DFT-PBEsol predicts that the band of the Si-C stretch of CH3 bonded to Si (mixed with the motion of the slab's own bonds; one mode per cell) at the reacting site after the step O-H* + SiMe3Cl → O-SiMe3* + HCl on amorphous SiO2 with 4.1 OH per nm² (1.5 nm² cell) (remark: such values missed their lab check in r2SCAN+rVV10; one small patch, and a learned potential made the glass; the product may have lower forms; less sure, as it couples to atoms that were held) has a harmonic normal-mode frequency of 679 cm⁻¹. r²SCAN+rVV10 predicts that a gain peak (mostly the antisymmetric stretch of H bonded to B and Si) in the infrared difference spectrum (after less before, reacting groups only, field normal to the surface, 20 cm-1 line width) of the step B2H6(g) → BH3* + BH3(g) (at the two atoms of one dimer (bare Si and bare Ge)) on otherwise H-covered Si(001)-2×1 (2.4 nm² cell) (remark: the product may have lower forms) has a harmonic normal-mode frequency of 1332 cm⁻¹.